## NaMgCuH4 (P21/m)
r²SCAN results
avg. Bader vol. (Na): 9.9 Å³
avg. Bader vol. (Mg): 5.9 Å³
avg. Bader vol. (Cu): 16.3 Å³
avg. Bader vol. (H): 10.8 Å³